Computed values

crystal; space group; system; method; remark; result
tetragonal CaGeSe₄Zn; I4̄; -; PET-MAD-S 1.6 (machine-learned potential); without LO-TO splitting; maximum zone-center phonon frequency (no LO-TO splitting) 287 cm⁻¹
HfZrAuZn; P4mm; -; PET-OMat-S (machine-learned potential); -; mean atomic volume 19.2 Å^3/atom
monoclinic Al₃Ba₂GaSe₈; Pm; -; PET-OMat-S (machine-learned potential); -; "GH 14.36 GPa; polycrystalline Young's modulus (Hill) 36.43 GPa; maximum phonon frequency at Γ (simulation cell) 413.4 cm⁻¹; mixing energy relative to BaGa₂Se₄ and BaAl₂Se₄ in the Cccm structure 0.657 meV atom⁻¹; Voigt-Reuss-Hill Poisson ratio ν_VRH 0.268; polycrystalline longitudinal sound velocity 3.305 km s⁻¹"
tetragonal Cu₃InY₂; P4mm; -; PBEsol; -; "(ρλ)_ab 11.91 10⁻¹⁶ Ω m²; ρλ product along [001] 26.15 10⁻¹⁶ Ω m²; Voigt-Reuss-Hill Poisson ratio ν_VRH 0.298; polycrystalline longitudinal sound velocity 4.285 km s⁻¹; aggregate shear-wave velocity VS 2.297 km s⁻¹; elastic Debye temperature θD 287.7 K"
rhombohedral Cd₅SSe₃Te; R3m; -; DD-r2SCANH; -; theoretical band gap 1.13 eV
tetragonal Al₄As₃P; P4̄m2; -; PBEsol; -; "hole effective mass (harmonic mean over directions) 0.259 m_0; GH 41.07 GPa; polycrystalline Young's modulus (Hill) 104.4 GPa; C11 139.1 GPa; C12 31.59 GPa"
monoclinic AsBa₄ISe₂; P2/m; -; PBEsol; -; theoretical smallest direct gap 0.233 eV
monoclinic CdCu₂SeSiTe₃; Cm; -; evGW0@r2SCAN; -; theoretical smallest direct gap 0.915 eV
hexagonal CdPbSSe; P6̄m2; -; PBEsol; -; wavenumber of the lowest-lying optical phonon at the Brillouin zone centre (negative if imaginary) 30.45 cm⁻¹
hexagonal Hf₂S; P6₃/mmc; +0.75% equibiaxial strain in (0001); rSCAN; -; mean atomic volume 19.5 Å^3/atom
tetragonal AgLaMo₂O₈; I4̄; +3% biaxial strain in (001), no Poisson relaxation; r²SCAN; without LO-TO splitting; maximum zone-center phonon frequency (no LO-TO splitting) 888 cm⁻¹
Ba3InO; Pm-3m; +3% biaxial strain in the (001) plane, other dimensions held; TM; doubtful; total energy per atom referenced to zero strain 12.18 meV atom⁻¹
rhombohedral C₃Pb₂Sn₃; R3m; -; rev-vdW-DF2; -; E_f 0.74 eV per atom
rhombohedral HgS₂Zr; R3̄m; -; PBEsol; without LO-TO splitting; maximum zone-center phonon frequency (no LO-TO splitting) 334 cm⁻¹
tetragonal Se₂Sn₃; I4/mmm; -; r2SCAN+rVV10; -; mean atomic volume 27.1 Å^3/atom
rhombohedral Co₂PdSn₄; R3̄m; +2.25% equibiaxial strain in (0001); MACE-MPA-0 (machine-learned potential); -; mean atomic volume 19.9 Å^3/atom